transition-state theory on RPBE//r²SCAN+rVV10 gives the reaction AlMe2* → AlMe* + Me* (further dissociation; following AlMe3 → AlMe2* + Me*; the grafted Al is bonded to two O of the surface) on bare amorphous InGaZnO4 (1.16 nm² cell) (remark: not checked against measurements; one patch of a glass that a learned potential made) a lg(k/s⁻¹) at 100 °C of 9.9, a lg(k/s⁻¹) at 200 °C of 10.5, a lg(k/s⁻¹) at 300 °C of 10.9 and a lg(k/s⁻¹) at 400 °C of 11.2. r²SCAN+rVV10 gives the band of the Si-O stretch of O bonded to Mo and Si (one mode per cell) at the reacting site after the step O-H* + Mo(NtBu)2(NMe2)2 → O-Mo(NtBu)2(NMe2)* + HNMe2 on (101)-oriented alpha-cristobalite SiO2 with 4.9 Q3 Si-OH surface sites per nm² (1.6 nm² surface cell) (remark: the product may have lower forms) an average length of the stretching bonds of 1.598 Å, a longitudinal Cartesian force constant between the bonded atoms of 26.8 eV/Å² and a proportion of the band due to the named motion of 38 %.